DFT results

formula	space group	case	method	remark	top zone-centre optical mode [cm^-1]
rhombohedral ZnSiN2	R3m	-	DFT-PBEsol	without LO-TO splitting	987
cubic ordered Ge0.125Si0.875	P-43m	(001) plane strained biaxially by -2.25%	DFT (LDA)	without LO-TO splitting	518
trigonal B3PAsSb	P3m1	-	DFT-PBEsol	without LO-TO splitting	778
ScAlO3	Cm	-	SevenNet-l3i5 (machine-learned potential)	without LO-TO splitting	795
hexagonal NbTa5N6	P-6	-	PET-OMAD-S (machine-learned potential)	without LO-TO splitting	707
cubic Zr8CaBa7O24	Pm-3m	-	rigid-ion Morse (force field)	without LO-TO splitting	943
orthorhombic CdSnSbBi	Pmm2	-	rev-vdW-DF2	without LO-TO splitting	114
cubic ordered AlAs0.75P0.25	P-43m	-	DFT (LDA)	without LO-TO splitting	402
tetragonal Cu2AgBr3	I-4m2	-	GFN1-xTB (tight binding)	without LO-TO splitting	183
GaAlBi2	P-4m2	+2% uniaxial strain along [001], other dimensions held	PET-OMat-S+D3(BJ) (machine-learned potential)	without LO-TO splitting	287
tetragonal PbSnSr2O6	P4/mmm	-	SevenNet-0 (machine-learned potential)	without LO-TO splitting	684
rhombohedral InAgLi4Si2	R-3m	-	PET-OMat-S (machine-learned potential)	without LO-TO splitting	375